First-principles data

1. In2TeS (Amm2): DFT-LDA energy difference ΔE with respect to the Fmmm ordered configuration -14.61 meV atom⁻¹